First-principles data

Task: estimate the DFT (PBEsol) result for Cr5W (C2/m, no. 12).
Answer: mean density of states in a window of roughly ±0.2 eV centred on EF 0.671 states/eV per atom, Voigt–Reuss–Hill shear modulus 128.4 GPa, Young's modulus (Voigt–Reuss–Hill average) 334.9 GPa, Voigt-Reuss-Hill Poisson ratio ν_VRH 0.304, longitudinal wave speed cL in a polycrystal 6.673 km/s and S-wave velocity of the polycrystalline material 3.540 km/s

Q: What does DFT (r2SCAN) give for Sc2AlN3 (P2/m, no. 10)?
A: The ΔHf is -1.84 eV per atom.

Q: What does DFT (LDA) give for ZrVC (C2/m) (on the lattice of ZrTiC)?
A: The mean density of states in a window of roughly ±0.2 eV centred on EF is 0.870 states/eV per atom.

Q: What does mBEEF give for AgInSn (P6_3mc, no. 186)?
A: The computed Eg is 0.00 eV.

Q: What does DFT (LDA) give for Al3AsSb2 (P3m1, no. 156) (-2.4% (0001) biaxial strain)?
A: The strain energy is 12.93 meV atom⁻¹ and the mean biaxial stress (tension positive) is -3.378 GPa.

Q: What does BEEF-vdW give for V5RuSi2 (P-4m2, no. 115)?
A: The ΔHf is -0.57 eV per atom.

Q: What does DFT (PBEsol) give for YWN3 (R3c) (-3% uniaxial strain along [11-20])?
A: The min. optical phonon freq. at Γ (imag. as negative) is 101.0 cm^-1, the average high-frequency dielectric constant is 13.09 and the isotropically averaged refractive index n(λ → ∞) is 3.618.

Task: estimate the LC-ωPBE result for Cd3In2GaSb3S3 (Cm, no. 8).
Answer: computed smallest valence-to-conduction band gap at the same k-point 4.704 eV

Q: What does DFT (r2SCAN) give for Ga2Al3PSb4 (R3m)?
A: The min. optical phonon freq. at Γ (imag. as negative) is 39.30 cm^-1.

Task: estimate the hybrid DFT (HSE06) result for PtSeBr2 (P2_1/m, no. 11) (in the unit cell of PtTeBr2).
Answer: computed smallest valence-to-conduction band gap at the same k-point 2.235 eV

Q: What does DFT (r2SCAN) give for BaSr2Zn3O6 (C2) (remark: without LO-TO splitting)?
A: The highest Γ-point phonon frequency is 642 cm^-1.

Task: estimate the r2SCAN-L result for BeMgCd2Te4 (Cm).
Answer: ΔHf -0.58 eV per atom